When Ta3O8 (tantalum oxide) in Pmma is calculated with RPBE//rev-vdW-DF2 (remark: not checked against measurements; open d shells are described poorly without a U), the harmonic free energy of formation at 200 °C (from solid Ta and O2 gas at 1 bar) is -2.169 eV/atom, the harmonic free energy of formation at 300 °C (from solid Ta and O2 gas at 1 bar) is -2.105 eV/atom and the harmonic free energy of formation at 400 °C (from solid Ta and O2 gas at 1 bar) is -2.043 eV/atom.
We ran RPBE//rev-vdW-DF2 on Nb12O29 in C2/m (remark: not checked against measurements; has imaginary modes; open d shells are described poorly without a U) and found that its harmonic free energy of formation at 200 °C (from solid Nb and O2 gas at 1 bar) is -2.190 eV/atom, its harmonic free energy of formation at 300 °C (from solid Nb and O2 gas at 1 bar) is -2.126 eV/atom and its harmonic free energy of formation at 400 °C (from solid Nb and O2 gas at 1 bar) is -2.063 eV/atom.
We ran optB88-vdW//rev-vdW-DF2 on Pt5Al3 in Pbam (remark: not checked against measurements) and found that its harmonic free energy of formation at 200 °C is -0.910 eV/atom, its harmonic free energy of formation at 300 °C is -0.910 eV/atom and its harmonic free energy of formation at 400 °C is -0.909 eV/atom.
We ran RPBE//rev-vdW-DF2 on tantalum(IV) chloride in C2/m (remark: not checked against measurements) and found that its harmonic free energy of formation at 200 °C (from solid Ta and Cl2 gas at 1 bar) is -0.898 eV/atom, its harmonic free energy of formation at 300 °C (from solid Ta and Cl2 gas at 1 bar) is -0.833 eV/atom and its harmonic free energy of formation at 400 °C (from solid Ta and Cl2 gas at 1 bar) is -0.770 eV/atom.
When Pt2Si3 (platinum silicide) in P6_3/mmc is calculated with rev-vdW-DF2 (remark: not checked against measurements; has imaginary modes), the harmonic free energy of formation at 200 °C is -0.500 eV/atom, the harmonic free energy of formation at 300 °C is -0.504 eV/atom and the harmonic free energy of formation at 400 °C is -0.508 eV/atom.
When D022 tantalum trialuminide is calculated with r²SCAN+rVV10//rev-vdW-DF2 (remark: not checked against measurements), the harmonic free energy of formation at 200 °C is -0.329 eV/atom, the harmonic free energy of formation at 300 °C is -0.322 eV/atom and the harmonic free energy of formation at 400 °C is -0.314 eV/atom.
We ran RPBE//rev-vdW-DF2 on rock-salt HfN in Fm-3m (remark: not checked against measurements) and found that its harmonic free energy of formation at 200 °C (from solid Hf and N2 gas at 1 bar) is -1.233 eV/atom, its harmonic free energy of formation at 300 °C (from solid Hf and N2 gas at 1 bar) is -1.186 eV/atom and its harmonic free energy of formation at 400 °C (from solid Hf and N2 gas at 1 bar) is -1.140 eV/atom.
We ran rev-vdW-DF2 on C40 tantalum disilicide (remark: not checked against measurements) and found that its harmonic free energy of formation at 200 °C is -0.428 eV/atom, its harmonic free energy of formation at 300 °C is -0.426 eV/atom and its harmonic free energy of formation at 400 °C is -0.423 eV/atom.
When A15 Mo3Al is calculated with optB88-vdW//rev-vdW-DF2 (remark: not checked against measurements), the harmonic free energy of formation at 200 °C is -0.215 eV/atom, the harmonic free energy of formation at 300 °C is -0.212 eV/atom and the harmonic free energy of formation at 400 °C is -0.208 eV/atom.
We ran rev-vdW-DF2 on alpha-diboron trioxide in P3_121 (remark: not checked against measurements; has imaginary modes) and found that its harmonic free energy of formation at 200 °C (from α-boron and O2 gas at 1 bar) is -2.188 eV/atom, its harmonic free energy of formation at 300 °C (from α-boron and O2 gas at 1 bar) is -2.134 eV/atom and its harmonic free energy of formation at 400 °C (from α-boron and O2 gas at 1 bar) is -2.080 eV/atom.
When NiO2 in R-3m is calculated with RPBE//rev-vdW-DF2 (remark: not checked against measurements), the harmonic free energy of formation at 200 °C (from solid Ni and O2 gas at 1 bar) is -0.217 eV/atom, the harmonic free energy of formation at 300 °C (from solid Ni and O2 gas at 1 bar) is -0.151 eV/atom and the harmonic free energy of formation at 400 °C (from solid Ni and O2 gas at 1 bar) is -0.086 eV/atom.
We ran RPBE//rev-vdW-DF2 on diplatinum silicide in I4/mmm (remark: not checked against measurements) and found that its harmonic free energy of formation at 200 °C is -0.706 eV/atom, its harmonic free energy of formation at 300 °C is -0.706 eV/atom and its harmonic free energy of formation at 400 °C is -0.705 eV/atom.
We ran r²SCAN+rVV10//rev-vdW-DF2 on V2B3 in Cmcm (remark: not checked against measurements) and found that its harmonic free energy of formation at 200 °C is -0.840 eV/atom, its harmonic free energy of formation at 300 °C is -0.835 eV/atom and its harmonic free energy of formation at 400 °C is -0.830 eV/atom.
When Pt3Al in P4/mbm is calculated with rev-vdW-DF2 (remark: not checked against measurements), the harmonic free energy of formation at 200 °C is -0.689 eV/atom, the harmonic free energy of formation at 300 °C is -0.688 eV/atom and the harmonic free energy of formation at 400 °C is -0.686 eV/atom.
When molybdenum(V) fluoride in C2/m is calculated with rev-vdW-DF2 (remark: not checked against measurements; has imaginary modes; open d shells are described poorly without a U), the harmonic free energy of formation at 200 °C (from solid Mo and F2 gas at 1 bar) is -2.215 eV/atom, the harmonic free energy of formation at 300 °C (from solid Mo and F2 gas at 1 bar) is -2.153 eV/atom and the harmonic free energy of formation at 400 °C (from solid Mo and F2 gas at 1 bar) is -2.093 eV/atom.
When anti-CdI2-type ditantalum carbide is calculated with rev-vdW-DF2 (remark: not checked against measurements), the harmonic free energy of formation at 200 °C is -0.630 eV/atom, the harmonic free energy of formation at 300 °C is -0.625 eV/atom and the harmonic free energy of formation at 400 °C is -0.620 eV/atom.
We ran RPBE//rev-vdW-DF2 on vanadium tetraphosphide in C2/c (remark: not checked against measurements) and found that its harmonic free energy of formation at 200 °C (from solid V and black phosphorus) is -0.327 eV/atom, its harmonic free energy of formation at 300 °C (from solid V and black phosphorus) is -0.321 eV/atom and its harmonic free energy of formation at 400 °C (from solid V and black phosphorus) is -0.315 eV/atom.
We ran r²SCAN+rVV10//rev-vdW-DF2 on diiridium phosphide in Fm-3m (remark: not checked against measurements) and found that its harmonic free energy of formation at 200 °C (from solid Ir and black phosphorus) is -0.455 eV/atom, its harmonic free energy of formation at 300 °C (from solid Ir and black phosphorus) is -0.454 eV/atom and its harmonic free energy of formation at 400 °C (from solid Ir and black phosphorus) is -0.453 eV/atom.
We ran rev-vdW-DF2 on Nb5N6 (niobium nitride) in P6_3/mcm (remark: not checked against measurements) and found that its harmonic free energy of formation at 200 °C (from solid Nb and N2 gas at 1 bar) is -1.002 eV/atom, its harmonic free energy of formation at 300 °C (from solid Nb and N2 gas at 1 bar) is -0.948 eV/atom and its harmonic free energy of formation at 400 °C (from solid Nb and N2 gas at 1 bar) is -0.896 eV/atom.
When palladium triphosphide in Im-3 is calculated with optB88-vdW//rev-vdW-DF2 (remark: not checked against measurements; counts from a falsely ferromagnetic state of an element), the harmonic free energy of formation at 200 °C (from solid Pd and black phosphorus) is -0.238 eV/atom, the harmonic free energy of formation at 300 °C (from solid Pd and black phosphorus) is -0.236 eV/atom and the harmonic free energy of formation at 400 °C (from solid Pd and black phosphorus) is -0.233 eV/atom.
We ran optB88-vdW//rev-vdW-DF2 on Hf5Si3 in P63/mcm (remark: not checked against measurements) and found that its harmonic free energy of formation at 200 °C is -0.659 eV/atom, its harmonic free energy of formation at 300 °C is -0.657 eV/atom and its harmonic free energy of formation at 400 °C is -0.654 eV/atom.
We ran rev-vdW-DF2 on hP12-tungsten diboride in P6_3/mmc (remark: not checked against measurements) and found that its harmonic free energy of formation at 200 °C is -0.345 eV/atom, its harmonic free energy of formation at 300 °C is -0.345 eV/atom and its harmonic free energy of formation at 400 °C is -0.346 eV/atom.
When Pd2B (palladium boride) in Pnnm is calculated with RPBE//rev-vdW-DF2 (remark: not checked against measurements; counts from a falsely ferromagnetic state of an element), the harmonic free energy of formation at 200 °C is -0.302 eV/atom, the harmonic free energy of formation at 300 °C is -0.305 eV/atom and the harmonic free energy of formation at 400 °C is -0.309 eV/atom.
When ZrZn22 intermetallic in Fd-3m is calculated with rev-vdW-DF2 (remark: not checked against measurements), the harmonic free energy of formation at 200 °C is -0.062 eV/atom, the harmonic free energy of formation at 300 °C is -0.062 eV/atom and the harmonic free energy of formation at 400 °C is -0.061 eV/atom.
We ran r²SCAN+rVV10//rev-vdW-DF2 on Hf4Al3 intermetallic in P6/mmm (remark: not checked against measurements) and found that its harmonic free energy of formation at 200 °C is -0.430 eV/atom, its harmonic free energy of formation at 300 °C is -0.426 eV/atom and its harmonic free energy of formation at 400 °C is -0.422 eV/atom.
We ran optB88-vdW//rev-vdW-DF2 on trinickel phosphide in I-4 (remark: not checked against measurements) and found that its harmonic free energy of formation at 200 °C (from solid Ni and black phosphorus) is -0.401 eV/atom, its harmonic free energy of formation at 300 °C (from solid Ni and black phosphorus) is -0.402 eV/atom and its harmonic free energy of formation at 400 °C (from solid Ni and black phosphorus) is -0.403 eV/atom.
We ran optB88-vdW//rev-vdW-DF2 on niobium(V) bromide in Pnma (remark: not checked against measurements) and found that its harmonic free energy of formation at 200 °C (from solid Nb and Br2 gas at 1 bar) is -0.895 eV/atom, its harmonic free energy of formation at 300 °C (from solid Nb and Br2 gas at 1 bar) is -0.833 eV/atom and its harmonic free energy of formation at 400 °C (from solid Nb and Br2 gas at 1 bar) is -0.771 eV/atom.
We ran RPBE//rev-vdW-DF2 on anti-NiAs-type niobium(III) nitride (remark: not checked against measurements) and found that its harmonic free energy of formation at 200 °C (from solid Nb and N2 gas at 1 bar) is -0.681 eV/atom, its harmonic free energy of formation at 300 °C (from solid Nb and N2 gas at 1 bar) is -0.629 eV/atom and its harmonic free energy of formation at 400 °C (from solid Nb and N2 gas at 1 bar) is -0.578 eV/atom.
When Nb2P5 (niobium phosphide) in Pnma is calculated with rev-vdW-DF2 (remark: not checked against measurements), the harmonic free energy of formation at 200 °C (from solid Nb and black phosphorus) is -0.597 eV/atom, the harmonic free energy of formation at 300 °C (from solid Nb and black phosphorus) is -0.591 eV/atom and the harmonic free energy of formation at 400 °C (from solid Nb and black phosphorus) is -0.586 eV/atom.
We ran rev-vdW-DF2 on scandium(III) iodide in R-3 (remark: not checked against measurements) and found that its harmonic free energy of formation at 200 °C (from solid Sc and I2 gas at 1 bar) is -1.284 eV/atom, its harmonic free energy of formation at 300 °C (from solid Sc and I2 gas at 1 bar) is -1.226 eV/atom and its harmonic free energy of formation at 400 °C (from solid Sc and I2 gas at 1 bar) is -1.169 eV/atom.
We ran optB88-vdW//rev-vdW-DF2 on beta-palladous chloride (remark: not checked against measurements; counts from a falsely ferromagnetic state of an element; has imaginary modes) and found that its harmonic free energy of formation at 200 °C (from solid Pd and Cl2 gas at 1 bar) is -0.389 eV/atom, its harmonic free energy of formation at 300 °C (from solid Pd and Cl2 gas at 1 bar) is -0.335 eV/atom and its harmonic free energy of formation at 400 °C (from solid Pd and Cl2 gas at 1 bar) is -0.281 eV/atom.
When monoclinic ZrO2 in P21/c is calculated with r²SCAN+rVV10//rev-vdW-DF2 (remark: not checked against measurements), the harmonic free energy of formation at 200 °C (from solid Zr and O2 gas at 1 bar) is -3.489 eV/atom, the harmonic free energy of formation at 300 °C (from solid Zr and O2 gas at 1 bar) is -3.424 eV/atom and the harmonic free energy of formation at 400 °C (from solid Zr and O2 gas at 1 bar) is -3.361 eV/atom.